## C5H7Cl3N2O (P2_1/c)
r2SCAN+rVV10 results
Bader volume averaged over C sites: 9.0 Å³
Bader volume averaged over H sites: 3.3 Å³
Bader volume averaged over O sites: 19.0 Å³
Bader volume averaged over N sites: 15.5 Å³
Bader volume averaged over Cl sites: 31.1 Å³

## Cu4La3Sn4 (Immm)
DFT-r2SCAN results
Bader volume averaged over La sites: 23.1 Å³
Bader volume averaged over Cu sites: 17.3 Å³
Bader volume averaged over Sn sites: 28.4 Å³

## BaF6La (P-1)
DFT-r2SCAN results
Bader volume averaged over Ba sites: 23.5 Å³
Bader volume averaged over La sites: 17.4 Å³
Bader volume averaged over F sites: 14.4 Å³

## TiMn2Fe (F-43m)
DFT-r2SCAN results
Bader volume averaged over Ti sites: 10.0 Å³
Bader volume averaged over Mn sites: 13.7 Å³
Bader volume averaged over Fe sites: 15.0 Å³

## ordered CoSe1.5S0.5 (C2/m)
r2SCAN+rVV10 results
Bader volume averaged over Co sites: 9.8 Å³
Bader volume averaged over Se sites: 21.2 Å³
Bader volume averaged over S sites: 19.4 Å³

## CoSnU (P-62m)
DFT-r2SCAN results
Bader volume averaged over U sites: 21.5 Å³
Bader volume averaged over Co sites: 16.1 Å³
Bader volume averaged over Sn sites: 21.4 Å³

## CuFr5O2Te (P4/mmm)
r2SCAN+rVV10 results
Bader volume averaged over Fr sites: 42.8 Å³
Bader volume averaged over Cu sites: 25.6 Å³
Bader volume averaged over O sites: 17.0 Å³
Bader volume averaged over Te sites: 61.0 Å³

## SrRhPdGe2 (I-4m2)
DFT-r2SCAN results
Bader volume averaged over Sr sites: 18.0 Å³
Bader volume averaged over Rh sites: 20.5 Å³
Bader volume averaged over Pd sites: 19.9 Å³
Bader volume averaged over Ge sites: 19.4 Å³

## Cs2Sc7CCl18 (R-3)
r2SCAN+rVV10 results
Bader volume averaged over Cs sites: 35.3 Å³
Bader volume averaged over Sc sites: 9.8 Å³
Bader volume averaged over C sites: 19.3 Å³
Bader volume averaged over Cl sites: 28.8 Å³

## AgAl3Sc4 (I4/mmm)
DFT-r2SCAN results
Bader volume averaged over Sc sites: 12.5 Å³
Bader volume averaged over Ag sites: 26.3 Å³
Bader volume averaged over Al sites: 26.8 Å³

## K2P2S7V (C2/m)
r2SCAN+rVV10 results
Bader volume averaged over K sites: 21.6 Å³
Bader volume averaged over V sites: 10.0 Å³
Bader volume averaged over P sites: 10.5 Å³
Bader volume averaged over S sites: 30.7 Å³

## VFe4Au (F-43m)
DFT-r2SCAN results
Bader volume averaged over V sites: 11.3 Å³
Bader volume averaged over Fe sites: 11.9 Å³
Bader volume averaged over Au sites: 20.1 Å³